K$_2$NpF$_6$ (space group Immm, #71)
functional: r²SCAN shifted to the HSE06 gap
refractive index at long wavelengths: 1.48
electronic permittivity: 2.18
refractive index at 589 nm: 1.49
birefringence at long wavelengths: 0.027
birefringence at 589 nm: 0.028
Abbe number: 77